{"compound": "YAG (Y3Al5O12)", "space_group": "Ia-3d", "system": "Sr on Y's site", "method": "HSE", "d_min(Sr–O), q = +1 [Å]": 2.39, "Sr displacement from the ideal lattice site, charge state +1 [Å]": 0.05, "d_min(Sr–O), q = -1 [Å]": 2.43, "Sr displacement from the ideal lattice site, charge state -1 [Å]": 0.00}